First-principles data

HSE06 on r2SCAN geometries run on amorphous In-Ga-Zn oxide (In:Ga:Zn = 1:4:1), Ga atom (bonded to 4 O at 1.82 to 1.88 Å) (the 3rd highest in coupling of 3 such), defect-free, quenched sample 4 (remark: such values missed their lab check; a learned potential made the glass) finished: quadrupole coupling C_Q of ⁷¹Ga = 15.0 MHz
HSE06 on r2SCAN geometries run on amorphous GaZnO_x (Ga/Zn = 1/1), Ga atom (bonded to 4 O at 1.81 to 1.87 Å), non-defective cell, melt-quench realization 6 (remark: such values missed their lab check; a learned potential made the glass) finished: quadrupole coupling C_Q of ⁷¹Ga = 14.0 MHz
r2SCAN run on amorphous InGaO_x (In/Ga = 1/5), Ga atom (bonded to 4 O at 1.82 to 1.87 Å) (the higher in coupling of 2 such), non-defective cell, melt-quench realization 3 (remark: such values missed their lab check; a learned potential made the glass) finished: quadrupole coupling C_Q of ⁷¹Ga = 12.4 MHz, field-gradient asymmetry η = 0.68
LAK on r2SCAN geometries run on amorphous oxide with a metal composition of In:Ga:Zn = 2:3:1, Ga atom (bonded to 4 O; 3.22 Å from the defect) at an O vacancy holding two H (charge 0; as two H on metals; the missing O was bonded to 1 In and 2 Ga; nearest metals Ga at 2.0 Å, In at 2.1 Å, Ga at 2.5 Å, In at 3.0 Å and Ga at 3.4 Å) (remark: such values missed their lab check; a learned potential made the glass) finished: quadrupole coupling C_Q of ⁷¹Ga = -19.8 MHz
r2SCAN run on amorphous InGaO_x (In/Ga = 3/1), Ga atom (neighbours O at 1.84, 1.89, 1.96 and 2.04 Å; H at 1.69 Å; nearest metal In at 3.15 Å; 1.69 Å from the defect) at interstitial H (charge -1; as H on metal; nearest metals Ga at 1.7 Å, In at 2.0 Å, Ga at 2.6 Å, In at 3.6 Å and Ga at 3.7 Å) (remark: such values missed their lab check; a learned potential made the glass; usually not the lowest form at this charge) finished: quadrupole coupling C_Q of ⁷¹Ga = 10.5 MHz, field-gradient asymmetry η = 0.50
r2SCAN run on amorphous In-Ga oxide (In:Ga = 1:2), Ga atom (bonded to 4 O at 1.85 to 1.86 Å), defect-free, quenched sample 8 (remark: such values missed their lab check; a learned potential made the glass) finished: quadrupole coupling C_Q of ⁷¹Ga = -7.1 MHz, field-gradient asymmetry η = 0.73
LAK on r2SCAN geometries run on amorphous In-Ga-Zn oxide (In:Ga:Zn = 1:1:4), Ga atom (bonded to 4 O; 2.22 Å from the defect) at interstitial H (charge -1; as H on metal; nearest metals Zn at 1.6 Å, Ga at 2.2 Å, Ga at 2.6 Å, Ga at 3.0 Å and Zn at 3.1 Å) (remark: such values missed their lab check; a learned potential made the glass; usually not the lowest form at this charge; includes a lasting rearrangement of the glass) finished: quadrupole coupling C_Q of ⁷¹Ga = 31.0 MHz
HSE06 on r2SCAN geometries run on amorphous oxide with a metal composition of In:Ga:Zn = 1:3:2, Ga atom (bonded to 4 O; 3.13 Å from the defect) at interstitial H (charge -1; as H on metal; nearest metals Ga at 1.8 Å, Zn at 1.8 Å, Zn at 2.8 Å, In at 2.9 Å and Ga at 3.1 Å) (remark: such values missed their lab check; a learned potential made the glass; usually not the lowest form at this charge) finished: quadrupole coupling C_Q of ⁷¹Ga = -18.2 MHz
HSE06 on r2SCAN geometries run on amorphous In-Ga oxide (In:Ga = 2:1), Ga atom (bonded to 5 O at 1.90 to 2.10 Å), defect-free, quenched sample 4 (remark: such values missed their lab check; a learned potential made the glass) finished: quadrupole coupling C_Q of ⁷¹Ga = 26.5 MHz
HSE06 on r2SCAN geometries run on amorphous oxide with a metal composition of In:Ga:Zn = 5:1:3, Ga atom (bonded to 4 O at 1.82 to 1.88 Å), non-defective cell, melt-quench realization 5 (remark: such values missed their lab check; a learned potential made the glass) finished: quadrupole coupling C_Q of ⁷¹Ga = -9.6 MHz
r2SCAN run on amorphous oxide with a metal composition of In:Ga:Zn = 1:2:1, Ga atom (bonded to 5 O; 3.89 Å from the defect) at an O vacancy (charge +2; the missing O was bonded to 2 Ga and 1 Zn; nearest metals Ga at 1.9 Å, Zn at 2.3 Å, Ga at 2.6 Å, Zn at 3.2 Å and Zn at 3.2 Å) (remark: such values missed their lab check; a learned potential made the glass) finished: quadrupole coupling C_Q of ⁷¹Ga = 11.7 MHz, field-gradient asymmetry η = 0.73
HSE06 on r2SCAN geometries run on amorphous Ga-Zn oxide (Ga:Zn = 1:5), Ga atom (bonded to 4 O; 2.64 Å from the defect) at interstitial H (charge +1; as a hydroxyl; nearest metals Zn at 2.4 Å, Ga at 2.5 Å, Zn at 2.6 Å, Ga at 2.6 Å and Zn at 2.8 Å) (remark: such values missed their lab check; a learned potential made the glass; the sign means little, as η is near 1) finished: quadrupole coupling C_Q of ⁷¹Ga = -4.6 MHz
LAK on r2SCAN geometries run on amorphous oxide with a metal composition of In:Ga:Zn = 2:1:1, Ga atom (bonded to 4 O and 1 H; to 5 O without the defect; 2.02 Å from the defect) at an O vacancy holding one H (charge -1; as H on metal; the missing O was bonded to 1 In and 2 Ga; nearest metals Ga at 1.9 Å, Ga at 2.0 Å, In at 2.3 Å, In at 3.0 Å and Zn at 3.5 Å) (remark: such values missed their lab check; a learned potential made the glass; it may ionize in a larger cell; metals trap two of the electrons, and in HSE06 such forms are almost never as stable as charge +1) finished: quadrupole coupling C_Q of ⁷¹Ga = 30.8 MHz
HSE06 on r2SCAN geometries run on amorphous GaZnO_x (Ga/Zn = 5/1), Ga atom (bonded to 4 O; 3.93 Å from the defect) at interstitial H (charge -1; as a hydroxyl; nearest metals Ga at 2.4 Å, Ga at 2.5 Å, Ga at 2.5 Å, Ga at 2.7 Å and Ga at 2.9 Å) (remark: such values missed their lab check; a learned potential made the glass; metals trap two of the electrons; includes a lasting rearrangement of the glass) finished: quadrupole coupling C_Q of ⁷¹Ga = -10.9 MHz
r2SCAN run on amorphous In-Ga-Zn oxide (In:Ga:Zn = 2:1:2), Ga atom (bonded to 5 O at 1.90 to 2.04 Å), defect-free, quenched sample 7 (remark: such values missed their lab check; a learned potential made the glass) finished: quadrupole coupling C_Q of ⁷¹Ga = 16.7 MHz, field-gradient asymmetry η = 0.67
r2SCAN run on amorphous-phase Ga2O3, Ga atom (bonded to 4 O and 1 H; to 6 O without the defect; 1.90 Å from the defect) at an O vacancy with one H 2.4 Å away (charge -1; as H on metal; the missing O was bonded to 4 Ga; the metals nearest to the vacant site are Ga at 1.2 Å, Ga at 1.5 Å, Ga at 3.2 Å, Ga at 3.4 Å and Ga at 3.4 Å) (remark: such values missed their lab check; a learned potential made the glass; metals trap two of the electrons; the sign means little, as η is near 1) finished: quadrupole coupling C_Q of ⁷¹Ga = -18.7 MHz, field-gradient asymmetry η = 0.92
HSE06 on r2SCAN geometries run on amorphous Ga-Zn oxide (Ga:Zn = 1:2), Ga atom (bonded to 5 O at 1.86 to 2.04 Å), defect-free, quenched sample 6 (remark: such values missed their lab check; a learned potential made the glass; the sign means little, as η is near 1) finished: quadrupole coupling C_Q of ⁷¹Ga = -8.6 MHz
r2SCAN run on amorphous GaZnO_x (Ga/Zn = 2/1), Ga atom (bonded to 3 O and 1 H; to 4 O without the defect; 1.60 Å from the defect) at an O vacancy holding one H (charge +1; as H on metal; the missing O was bonded to 3 Ga; nearest metals Ga at 1.6 Å, Ga at 2.2 Å, Ga at 2.7 Å, Zn at 3.2 Å and Ga at 3.5 Å) (remark: such values missed their lab check; a learned potential made the glass) finished: quadrupole coupling C_Q of ⁷¹Ga = 20.6 MHz, field-gradient asymmetry η = 0.58
HSE06 on r2SCAN geometries run on amorphous In-Ga-Zn oxide (In:Ga:Zn = 4:2:3), Ga atom (bonded to 5 O; 3.71 Å from the defect) at an O vacancy holding one H (charge -1; as H on metal; the missing O was bonded to 2 In and 2 Zn; nearest metals In at 1.7 Å, In at 2.1 Å, Zn at 2.3 Å, Zn at 2.3 Å and In at 3.2 Å) (remark: such values missed their lab check; a learned potential made the glass; metals trap two of the electrons, and in HSE06 such forms are almost never as stable as charge +1) finished: quadrupole coupling C_Q of ⁷¹Ga = 17.1 MHz
HSE06 on r2SCAN geometries run on amorphous In-Ga-Zn oxide (In:Ga:Zn = 3:1:1), Ga atom (bonded to 5 O at 1.85 to 2.31 Å), defect-free, quenched sample 6 (remark: such values missed their lab check; a learned potential made the glass) finished: quadrupole coupling C_Q of ⁷¹Ga = -22.0 MHz
r2SCAN run on amorphous In-Ga oxide (In:Ga = 1:1), Ga atom (bonded to 6 O at 1.93 to 2.34 Å), defect-free, quenched sample 6 (remark: such values missed their lab check; a learned potential made the glass) finished: quadrupole coupling C_Q of ⁷¹Ga = 17.6 MHz, field-gradient asymmetry η = 0.57
HSE06 on r2SCAN geometries run on amorphous In-Ga-Zn oxide (In:Ga:Zn = 1:3:6), Ga atom (bonded to 4 O; 3.95 Å from the defect) at interstitial H (charge -1; as H on metal; nearest metals Zn at 1.7 Å, Zn at 1.9 Å, Zn at 2.0 Å, Zn at 3.1 Å and Zn at 3.4 Å) (remark: such values missed their lab check; a learned potential made the glass; usually not the lowest form at this charge; includes a lasting rearrangement of the glass; the sign means little, as η is near 1) finished: quadrupole coupling C_Q of ⁷¹Ga = 14.2 MHz
HSE06 on r2SCAN geometries run on amorphous oxide with a metal composition of In:Ga:Zn = 3:2:1, Ga atom (bonded to 4 O; 3.21 Å from the defect) at an O vacancy holding one H (charge +1; as H on metal; the missing O was bonded to 1 In, 1 Ga and 1 Zn; nearest metals Ga at 1.8 Å, Zn at 1.9 Å, In at 2.3 Å, Ga at 3.2 Å and Ga at 3.5 Å) (remark: such values missed their lab check; a learned potential made the glass; the sign means little, as η is near 1) finished: quadrupole coupling C_Q of ⁷¹Ga = 19.0 MHz